bare Ta(110), S atom (in FS; bonded to F, and to 4 Ta of the surface) of reacted SF6 (split into FS (on Ta) and 5 × F (on Ta)), coverage 0.81 per nm²
functional: r2SCAN ΔSCF on r2SCAN+rVV10 geometries
remark: its lab check passed, but had no case like this; other products may be lower
S 2p3/2 core-level binding energy relative to EF (calibrated against one experimental peak): 163.18 eV

reaction Cu(hfac)2(g) + 8 HCHO(g) → Cu(s) + 3 C2H2(g) + 12 CO(g) + 12 HF(g), hfac: hexafluoroacetylacetonate
functional: ωB97M(2) with measured sublimation enthalpies
remark: the same calculation in ωB97M-V missed its lab check
ΔH_298K for the reaction: 1.41 eV

gaseous ZrCl3(OEt), name: trichloro(ethoxo)zirconium
functional: binary-encounter-Bethe (BEB) theory on G0W0 levels//ωB97X-D3(BJ)
remark: not checked against measurements
σ_max (total electron-impact ionization): 21.6 Å²
incident electron energy at maximum ionization cross section: 74 eV

otherwise hydrogen-terminated Si(001) 2x1 surface with rebonded SB-type steps, reaction Br* + H* → HBr(g) (recombinative desorption) at the two atoms of the upper terrace's last dimer (Si-Br and Ge-H), 4.73 nm² simulation cell
functional: r2SCAN+rVV10
change in zero-point energy on reaction to the separated products: -0.08 eV

amorphous-phase HfF₄, ligand transfer F* + In(CH3)3 → CH3* + InF(CH3)2, which hands CH3 to a top Hf atom (originally bonded to 6 F), in-plane supercell area: 1.39 nm2
functional: HSE06-D3(BJ)//r2SCAN+rVV10
remark: r2SCAN+rVV10 missed its lab check on barriers; no saddle was found; one site of one small amorphous model; the barrier from the intact adsorbed state is unknown
highest overall barrier between any state and a later state, with the desorption step counted: 2.26 eV

hydrogenated amorphous silicon carbide (a-SiC:H, 42 at.% H, Si₄₀C₄₄H₆₀ cell), reaction Si-CH3 + CH3OH → Si-OCH3 + CH4 of one molecule with one Si-CH3 bond, at one typical 1.89 Å bond of the attacked SiC4 unit, leaving-group C attached to 3 H and 1 Si, its other bonds at 111°, 111° and 112° to this one
functional: rev-vdW-DF2 on r2SCAN+rVV10 geometries
remark: the same calculation in r2SCAN+rVV10 missed its lab check on reaction energies; the glass is a bond-switching model
energy of reaction (referenced to the free gas and pristine glass, with the byproduct desorbed to the gas phase, negative when favorable): -1.08 eV

amorphous Al₂O₃ with 7.2×10¹⁴ F atoms/cm², ligand transfer F* + HI → I* + HF, which hands I to a top Al atom (originally bonded to 2 O and 2 F), in-plane supercell area: 1.11 nm2
functional: r2SCAN+rVV10
remark: one patch of a glass that a learned potential made; the surface is metastable, as it has a lower form
length of the newly formed I-Al bond in the product: 2.46 Å

monoclinic HfO2 (P21/c), Si on Hf's site next to interstitial H, net spin 1 μB at charge 0 and 0 μB at charge -1
functional: HSE06
remark: one charge is never the lowest (negative U); one vibration describes it poorly; the host also self-traps holes; such barriers missed their lab check, and real ones can be far lower
Marcus-theory energy barrier to hole capture, initial charge -1: 0.00 eV

InGaZnO₄ in a low-density amorphous state at 5.53 g/cm³, O vacancy with one H 2.4 Å away (charge 0; as H on metal; the missing O was bonded to 2 In and 1 Zn; the metals nearest to the vacant site are In at 1.9 Å, In at 2.3 Å, Zn at 2.4 Å, In at 3.2 Å and Zn at 3.3 Å)
functional: HSE06 on r2SCAN geometries
remark: not checked against measurements; a learned potential made the glass; this form is never the stable one in HSE06
standard deviation of the full EPR spectrum due to In, Ga and H hyperfine splittings: 502.8 mT
overall ESR hyperfine broadening from In, Ga and H nuclei (standard deviation σ, single dominant nucleus excluded): 20.7 mT
unpaired-spin participation ratio relative to the cell size (about 170 atoms): 0.025

hydrogenated a-Si containing 10 atomic percent hydrogen (represented by H₁₂Si₁₀₈), reaction Si-Si + H2S → Si-SH + H-Si of one molecule with one Si-Si bond, single bond picked as typical, 2.29 Å, attacked Si with 1 H and 3 Si, leaving Si with 4 Si, bond angles to it 103°, 113° and 123°
functional: PBE0-D3(BJ) on r2SCAN+rVV10 geometries
remark: barely checked against measurements; a learned potential made the glass; some cells of the glass have a lower form; probably about 0.2 eV too low, to judge by coupled cluster on molecules; the attacked bond doesn't fully break
relative TS energy ΔETS (w.r.t. the gas-phase reactant and guest-free glass): 1.48 eV

sinoite (disilicon dinitride oxide), Bi_Si center, total magnetic moment 0 μB for q = +1 and 1 μB for q = 0
functional: DD-r2SCAN
remark: such barriers missed their lab check, and real ones can be far lower
classical activation energy for hole capture at charge 0, from the CC diagram: 0.52 eV
Marcus-theory energy barrier to hole capture, initial charge 0: 0.37 eV

amorphous phase of Al₃O₃N, reaction Al-O + HBr → Al-Br + H-O of one molecule with one Al-O bond, at one 1.93 Å bond picked for a low product, with the attacked Al bonded to 5 O, and the leaving O to 3 Al at angles of 113° and 124° to the bond, before the molecule comes
functional: r2SCAN+rVV10
remark: a learned potential made the glass
q_Bader(attacked Al): 2.50 e
Bader effective charge of the departing O atom: -1.66 e